Calculated properties

According to PBE against the same mixture, BaMo$_{3}$Te$_{3}$ (space group #176) (compare: mixture) has an energy in PBE above the mixture of its competing phases of 77 meV per atom.
According to PBE against the same mixture, Si$_{8}$BAs (space group #1) (compare: mixture) has an energy in PBE above the mixture of its competing phases of 38 meV per atom.